DFT results

| formula | symmetry | functional | maximum dynamically screened moment of a d shell in the paramagnetic state [μ_B] | instantaneous d-shell moment (maximum over sites) [μ_B] |
|---|---|---|---|---|
| triclinic Zr$_{4}$VCN$_{4}$ | No. 1 | PBEsol+DMFT | 0.407 | 1.842 |